Compound  Space group  Theory  Remark  Enthalpy of formation [eV per atom]
Hg1 Mn1 Se2  #160  PW91  -  -0.26
copper metastannate  #155  RPBE  doubtful: it includes the strain energy of another functional's geometry  -0.82
Pb2HfTiO6  R3m  LAK  doubtful: it includes the strain energy of another functional's geometry  -2.78
In1 O3 Sc1  #160  DFT (PBE)  -  -2.46